Calculations on Pb3O4 (Pbam) (-1% biaxial strain in the (001) plane) with HSE12s yield a computed smallest direct gap of 2.713 eV and a hole mass (harmonic mean over directions) of 0.596 m_e.
Calculations on TlPtPO₆ (P312, no. 149) with HSE yield a computed smallest direct gap of 2.399 eV.
Calculations on ordered AlCl₀.₅Br₂.₅ (Pm, no. 6) with r2SCANh yield a computed smallest direct gap of 5.494 eV.
Calculations on ScAg₂AsS₄ (P2/m, no. 10) with PBE0 yield a computed smallest direct gap of 2.129 eV and a median energy of the optical transitions of 4.516 eV.
Calculations on LiLaTe₂ (R3̄m, no. 166) with HSE yield a computed smallest direct gap of 2.635 eV and a hole mass (harmonic mean over directions) of 0.556 m_e.
With HSE, we obtain for K₆GaBAs₄ (C2, no. 5) a computed smallest direct gap of 2.050 eV and a hole mass (harmonic mean over directions) of 1.306 m_e.
Calculations on MgZn3STe3 (Amm2) (+1% uniaxial strain along [100]) with HSE yield a computed smallest direct gap of 1.429 eV, a hole mass (harmonic mean over directions) of 0.330 m_e, an energy relative to the unstrained cell of 0.419 meV/atom and a uniaxial stress, positive in tension of 0.550 GPa.
Calculations on LuOF (lutetium oxyfluoride) (R3̄m, no. 166) (on the lattice of DyOF) with r2SCAN-L yield a computed smallest direct gap of 5.140 eV.
Calculations on Al₇As₄Sb₃ (R3, no. 146) (+0.8% uniaxial strain along [0001]) with r²SCAN yield a computed smallest direct gap of 2.094 eV.
With HSE12, we obtain for ScOI (scandium oxyiodide) (Pmmn, no. 59) a computed smallest direct gap of 3.822 eV and a hole mass (harmonic mean over directions) of 0.832 m_e.
Calculations on pyrochlore lanthanum stannate with WC yield a computed smallest direct gap of 2.822 eV. Experimentally, it has a band gap of 4.5 eV (pyrochlore).
With HSE, we obtain for Cs2SnBrI3 (I4mm) a computed smallest direct gap of 1.369 eV.
With vdW-DF-C09, we obtain for HfTiSnS6 (R-3) a computed smallest direct gap of 0.682 eV.
With HSE, we obtain for HgTl2PbBr4 (C2/m) (-0.5% biaxial strain in the (100) plane) a computed smallest direct gap of 2.922 eV.
With M06-HF, we obtain for C6H4ClNO (P21) (at 1 GPa) a computed smallest direct gap of 9.143 eV.
With OFR2, we obtain for BiS₂ (bismuth disulfide) (C2/m, no. 12) (+1.6% uniaxial strain along [001]) a computed smallest direct gap of 1.381 eV.
Calculations on Si3GeC2 (Cmc21) (-0.5% uniaxial strain along [100]) with HSEsol yield a computed smallest direct gap of 2.031 eV.
Calculations on wolframite indium tantalate (P2/c, no. 13) (-3% uniaxial strain along [100], other dimensions held) with LAK yield a computed smallest direct gap of 4.732 eV.
With HSE, we obtain for Mg4ZnS5 (R-3m) a computed smallest direct gap of 3.342 eV and a median energy of the optical transitions of 7.612 eV.
Calculations on Zn₄AlGaO₇ (P6₃/mmc, no. 194) with ωB97X yield a computed smallest direct gap of 8.161 eV.
Calculations on MgTiO3 (Cmcm) (on the lattice of MgSiO3) with DD-RSH-CAM yield a computed smallest direct gap of 4.392 eV. Experiment gives unstrained MgTiO3 (geikielite, R-3) a band gap of 3.7 eV.
Calculations on InSeCl7 (P1) (at 3 GPa) with rev-vdW-DF2 yield a computed smallest direct gap of 2.583 eV.
With MN15, we obtain for Ag2ZnSnS3Te (Cm) (+4.5% shear strain between [100] and [010]) a computed smallest direct gap of 2.307 eV.
Calculations on TlPbBr3 (Pnma) with HSE yield a computed smallest direct gap of 3.589 eV.
With LDA, we obtain for C6H2Br2N2O (P212121) (at 3 GPa) a computed smallest direct gap of 1.687 eV.
Calculations on GaB₄As₃PSb (P1, no. 1) with HSE yield a computed smallest direct gap of 2.380 eV.
With HSE, we obtain for CuInI₄ (C2/m, no. 12) (at 2 GPa) a computed smallest direct gap of 0.710 eV.
With GFN1-xTB (tight binding), we obtain for W₂MoS₅Te (P3m1, no. 156) (remark: doubtful: it relaxed to a cell whose proportions differ from the given one's by over 8%) a computed smallest direct gap of 1.190 eV.
With r²SCAN, we obtain for LiSeO₄ (P1̄, no. 2) a computed smallest direct gap of 3.858 eV.
Calculations on HfZrSeO₅ (Pm, no. 6) (-0.5% uniaxial strain along [010]) with HSE06+D3 yield a computed smallest direct gap of 1.964 eV, an energy relative to the unstrained cell of 0.301 meV/atom and a uniaxial stress, positive in tension of -1.485 GPa.
Calculations on C₇H₈N₄Te (P2₁, no. 4) (-3% biaxial strain in the (010) plane) with HISS yield a computed smallest direct gap of 2.610 eV.
With HSE06+D3(BJ), we obtain for C₁₆H₄Cl₄N₄ (P1̄, no. 2) (+1% biaxial strain in the (001) plane) a computed smallest direct gap of 2.383 eV, an energy relative to the unstrained cell of 0.162 meV/atom and a mean in-plane stress, positive in tension of 0.155 GPa.